Simulation summary

[RPBE//rev-vdW-DF2] dissociation of adsorbed CH3NC(CH3)NCH2 into adsorbed CH3NC(CH3)NCH and H on Ni(111): activation barrier from the adsorbed reactant = 0.68 eV, energy of the transition state relative to the gas-phase reactant = -0.34 eV
[HSE06 hybrid DFT] diamond cubic Si in Fd-3m, S on Si's site: transition level above valence band (+2/+1) = 0.46 eV, transition level below conduction band (+2/+1) = 0.68 eV, transition level above valence band (+1/0) = 0.84 eV, transition level below conduction band (+1/0) = 0.30 eV [experiment: Si (Fd-3m): defect level below the conduction band 0.59 eV (for S, double donor, +/2+ transition, substitutional), defect level below the conduction band 0.3 eV (for S, double donor), defect level below the conduction band 0.6 eV (for S, donor, substitutional, ionisation of S+), defect level below the conduction band 0.31 eV (for S, donor)]
[RPBE//r²SCAN+rVV10] H-covered Ge(001)-2×1, reaction GeH4(g) + H* → GeH3* + H2(g) (exchange with a surface group; the molecule's Ge atom gives one of its own H atoms to the leaving group, and takes the surface's) at a surface Ge atom, 2.56 nm² cell (remark: not checked against measurements; a lower path may exist): activation barrier (from the adsorbed state) = 2.00 eV, transition-state energy (relative to the separated reactants) = 2.18 eV, reverse barrier (from the adsorbed products) = 2.29 eV, overall barrier (largest rise from any state to a later one, desorption included) = 2.18 eV
[ωB97M-V//ωB97X-D3(BJ)] gaseous Ru(CO)(NH3), name: ammine(carbonyl)ruthenium: ground-state spin multiplicity = 3
[r²SCAN ΔSCF on r²SCAN+rVV10 geometries] amorphous InGaZnO4 surface with OH at an areal density of 6.9 nm⁻², Si atom (in Cl3Si; bonded to 3 Cl, and to O of the surface) of reacted SiCl4 (split into Cl3Si (on O) and Cl (on Ga)), adsorbate coverage of 0.86 per nm² (remark: its lab check passed, but had no case like this; one small patch, and a learned potential made the glass; the surface is metastable, as it has a lower form; other products may be lower): core-level Si 2p3/2 binding energy (from the vacuum level of the adsorbate-free surface, calibrated to one measured line) = 108.35 eV
[HSE06 on r²SCAN geometries] amorphous In-Ga-Zn-O (In:Ga:Zn = 2:1:1), O vacancy (charge +1; the missing O was bonded to 3 In and 1 Zn; nearest metals In at 2.1 Å, Zn at 2.2 Å, In at 2.2 Å, In at 2.6 Å and Ga at 3.3 Å) (remark: not checked against measurements; a learned potential made the glass; it may ionize in a larger cell; this form is never the stable one in HSE06): standard deviation of the whole ESR pattern from In, Ga and H hyperfine splittings = 234.6 mT, standard deviation of the whole ESR pattern from In, Ga and H hyperfine splittings (without the nucleus that adds most) = 153.8 mT, participation ratio of the spin (as a share of a cell of about 170 atoms) = 0.086
[DD-r²SCAN] 4H-SiC, point defect Be_C, at a cubic (k) C lattice site, total spin moment 3 μB in the +1 charge state and 2 μB in the 0 charge state (remark: one charge is never the lowest (negative U); the same atoms are lower as another defect; the spin is unsure): transition level above valence band (+1/0) = 1.25 eV, transition level below conduction band (+1/0) = 2.25 eV
[PBE0-D3(BJ)//ωB97X-D3(BJ)] SbOCl + Cl⁻ channel of DEA to gaseous SbOCl2 (remark: not checked against measurements): thermochemical threshold energy at 0 K = -1.61 eV
[RPA+rSE@PBEsol//r²SCAN+rVV10] MeOH adsorbed on bare monoclinic HfO2(-111), not dissociated, surface concentration 0.76E14 cm-2 (remark: not checked against measurements): adsorption energy (negative if bound) = -1.51 eV
[ωB97M-V//ωB97X-D3(BJ)] gas-phase ion-pair process e⁻ + Hf(SH)3 → Hf(SH)2⁺ + SH⁻ + e⁻ (remark: not checked against measurements): thermochemical threshold energy at 0 K = 8.76 eV
[ωB97X-D3(BJ)] gaseous PMe⁺, doublet, cation of: methylphosphorus: P-C distance = 1.731 Å
[DFT-LDA] rutile cell of 8 TiO2 formula units in which 1 Ga and 1 P occupy Ti sites, lowest-energy arrangement identified, zero stress, space group P1, ideal rutile cell setting with a ≤ b (remark: the same calculation in PBEsol on the r2SCAN+rVV10 structure missed its lab check; functionals give different space groups): optical permittivity along a = 6.22, optical permittivity along b = 6.22, optical permittivity along c = 7.48
[r²SCAN+rVV10] AlHMe2 adsorbed on hydroxylated α-Al2O3(0001), with 15.3 bridging OH per nm², not dissociated, surface concentration 0.73E14 cm-2 (remark: not checked against measurements; counts from the monomer, though the vapour can be largely dimers): adsorption energy (negative if bound) = -1.89 eV
[rev-vdW-DF2] cyclo[CH(SiI)CHCHCHCH](a) → Cp(a) + SiI(a) step on a NiSi(111) slab with mixed Ni–Si termination (remark: not checked against measurements): reaction energy (each species adsorbed separately) = -0.85 eV
[scalar-relativistic r²SCAN] isolated neutral Ca–Ag atom pair, lowest-energy electronic state found: highest occupied orbital energy (2 Å apart) = -3.19 eV, highest occupied orbital energy (2.2 Å apart) = -3.27 eV, highest occupied orbital energy (2.4 Å apart) = -3.36 eV
[ωB97M-V//ωB97X-D3(BJ)] gas-phase dissociation Cu(acac)(PH3) → Cu(acac) + PH3, acac: acetylacetonato (remark: not checked against measurements): bond dissociation energy at 0 K = 1.30 eV
[GGA-PBEsol] CaZrO3 crystallized in a perovskite lattice, (001) epitaxial film at a biaxial misfit strain of -2%, P21/m phase (remark: not checked against measurements): lowest zone-center optical phonon (20-atom cell, no LO-TO splitting) = 82 cm-1, highest zone-center optical phonon (20-atom cell, no LO-TO splitting) = 782 cm-1
[PBE0-D3(BJ)//ωB97X-D3(BJ)] gas-phase dissociative electron attachment e⁻ + SiMe3(OEt) → SiMe2(OEt)⁻ + CH3 (remark: not checked against measurements): thermochemical threshold energy at 0 K = 2.99 eV
[PBE0-D3(BJ)//ωB97X-D3(BJ)] the gas-phase dissociative ionization e⁻ + NiOBr → NiBr + O⁺ + 2 e⁻ (remark: not checked against measurements; the double hybrid and the other functionals disagree): thermochemical threshold energy at 0 K = 17.22 eV
[harmonic transition-state theory on optB88-vdW//rev-vdW-DF2] surface reaction IrF5* + AlH3F* ⟶ IrHF5* + AlH2F* on the Al/Ir-terminated IrAl(110) slab (remark: the same calculation in rev-vdW-DF2 missed its lab check on barriers; only an estimate, as no saddle converged): log10 of the forward rate constant in s⁻¹ (200 °C, per site at unit coverages) = 1.6, log10 of the forward rate constant in s⁻¹ (300 °C, per site at unit coverages) = 3.5, log10 of the forward rate constant in s⁻¹ (400 °C, per site at unit coverages) = 4.9
[HSE06 hybrid DFT] wurtzite-structure GaN with 8.33% of its cation sites occupied by In, σ = 0, single SQS configuration, Ga44In4N48 (remark: not checked against measurements): static permittivity perpendicular to c (at fixed strain) = 9.49, static permittivity along c (at fixed strain) = 10.55
[transition-state theory on HSE06-D3(BJ)//r²SCAN+rVV10] a-SiO2 slab with 4.1 surface OH per nm², tricarbonyl(trimethylenemethane)ruthenium adsorbed on a full inhibitor layer of trimethoxy(propyl)silane (bound by Si(nPr)(OMe)3 + H* → SiC5H13O2* + CH4O; 2.8 per nm²), surface cell area 1.45 nm², p = 10 Pa (remark: not checked against measurements; one patch of a glass that a learned potential made; the slab has a lower form; with estimated vibrations): log10 of the equilibrium fractional coverage by the intact molecule, ignoring reactions (250 °C) = -10.1
[r²SCAN-D4//ωB97X-D3(BJ)] gas-phase ion-pair dissociation e⁻ + SrBr2 → SrBr⁺ + Br⁻ + e⁻ (remark: not checked against measurements): thermochemical threshold energy at 0 K = 6.56 eV
[r²SCAN+rVV10] m-Hf0.5Zr0.5O2 (100) slab in vacuum (P21/c, 6 cation layers), alternating planes of hafnium and zirconium, uptake of 4 H2O per 27 Å² cell on each face (remark: not checked against measurements): surface stress along the cell's 5.21 Å edge (positive if tensile) = -2.09 N/m, surface stress perpendicular to the cell's 5.21 Å edge (positive if tensile) = 0.19 N/m, magnitude of the shear surface stress along the cell's 5.21 Å edge = 0.00 N/m